Simulation summary

We ran r²SCAN on an Mg atom dissolved interstitially in amorphous Y2O3 (charge state +2, averaged over the lowest-energy site in each cell) (remark: this method missed its lab check; a learned potential made the glass) and found that its distance from Mg to its nearest atom is 1.97 Å.

When interstitial Mg at the threading screw (c-type) dislocation in AlN (P63mc) (Burgers vector [0001], line along [0001], lowest core structure found, one defect per 10.0 Å of line) is calculated with r²SCAN, the distance from Mg to its nearest atom (at the core, charge 0) is 2.10 Å, the Löwdin charge of Mg (at the core, charge 0) is 1.66 e, the distance of its best site from the core's centre (charge 0) is 2.1 Å and the excess Voronoi volume of its best site in the clean core (charge 0) is 6.3 %.